Simulation summary

When an In atom (neighbours O at 2.04, 2.09 and 2.30 Å; nearest metal Zn at 3.12 Å; 2.88 Å from the defect) with the most spin in its sphere at an O vacancy holding one H (charge 0; as H on metal; the missing O was bonded to 1 In, 1 Ga and 2 Zn; nearest metals Ga at 1.9 Å, Zn at 2.4 Å, Zn at 2.5 Å, In at 2.9 Å and Ga at 3.4 Å) in amorphous InGaZnO₄ cooled from the melt at 270 K/ps is calculated with HSE06 on r2SCAN geometries (remark: not checked against measurements; a learned potential made the glass; this method's Ga and In couplings were 30 to 70% too small in two measured radicals; the isotropic part lacks core polarization; this form is never the stable one in HSE06), the isotropic ¹¹⁵In hyperfine coupling is 6466 MHz, the principal ¹¹⁵In hyperfine value (smallest in size) is 6355 MHz, the principal ¹¹⁵In hyperfine value (middle in size) is 6360 MHz and the principal ¹¹⁵In hyperfine value (largest in size) is 6684 MHz.